1. a-Al2O3/a-InGaZn4O7 interface with a nearby oxygen vacancy, a-Al2O3 side of interface 2, d = 0.4 Å: TASK (remark: one site in one model; one charge is only metastable; the defect moves or rebonds away from this site; a lower state of another sort isn't counted; an unsure charge correction; a lower structure may be missing; the same calculation in HSE06 missed its lab check) transition level above valence band of amorphous InGaZn4O7 (+2/+1) 3.15 eV, transition level above valence band of amorphous InGaZn4O7 (+2/0) 2.34 eV